Calculated properties

We ran DFT-r2SCAN on W on Si sites at the (211) twin boundary in C11b WSi₂ (1 antisite/0.85 nm²) (remark: not checked against measurements) and found that its segregation energy from a substitutional site in bulk WSi2 (negative if bound) (most stable site) is -3.40 eV.